- tetragonal GaAuZn2Se4 (space group #121): PET-MAD-S 1.6 (machine-learned potential) atomic volume 23.6 Å^3/atom
- monoclinic digallium tetrabromide (space group #12): r2SCAN+rVV10 atomic volume 31.4 Å^3/atom
- trigonal Al5Ga3N7As (space group #156): PET-MAD-S 1.6 (machine-learned potential) E_f -1.01 eV per atom
- La3AsOS2 (space group C2/m): r2SCANh computed min. direct gap 1.018 eV
- BaSr2CaMg4Co4Sn8 (space group I4/mmm): HSE06 E_f -0.12 eV per atom
- tetragonal Mn4SnSe2Te3 (space group #119): WC computed band gap 0.00 eV
- InSiTe3, 2D sheet, in-plane εxx = εyy = +3%: r²SCAN hole conductivity effective mass (directional harmonic mean) 0.404 m_e, energy relative to the unstrained structure 16.97 meV atom⁻¹, average in-plane stress σ2D (+ tensile, − compressive) 1.957 N/m
- trigonal MoW2O6 (space group #162): WC density of states N(E) averaged over approximately EF ± 0.2 eV 0.417 states/eV per atom